Calculated properties

compound	space group	theory	net magnetic moment μ [μ_B/atom]
NiSiV	Pnma	r2SCAN	0.00